Computed values

Q: What does HSE06 give for a Zn-on-Sn substitution (Zn<sub>Sn</sub>) in rutile SnO<sub>2</sub> (space group P4<sub>2</sub>/mnm, #136) (charge +2, spin 2, about C2v symmetry, nucleus: Sn with 6 O at 2.01 to 2.16 Å, 2.16 Å from the atom with the most spin, mean of 2 alike) (remark: a lower, rearranged state exists; the isotropic part lacks core polarization)?
A: The principal ¹¹⁹Sn hyperfine value (smallest in size) is 35.6 MHz, the principal ¹¹⁹Sn hyperfine value (middle in size) is 36.4 MHz and the principal ¹¹⁹Sn hyperfine value (largest in size) is 39.9 MHz.